Calculated properties

HSE06+D3 gives SnBr4 in P-43m (on the lattice of SnCl4) a computed E$_{g}$^dir of 3.056 eV.
DFT-PBEsol predicts that CuHgNaSe$_{4}$Sn in I-4 has an atomic volume of 26.9 Å^3/atom.